Calculations on GaAl₂CuLa [I4mm] (+1.5% equibiaxial strain in (001)) with MACE-MPA-0 (machine-learned potential) yield a ΔE vs. the undeformed cell of 3.211 meV per atom and an average in-plane stress (tensile positive) of 1.717 GPa.

Calculations on AgZn2AlSe4 [I-42m] with DFT-HSE06 yield a calculated band gap of 2.2 eV.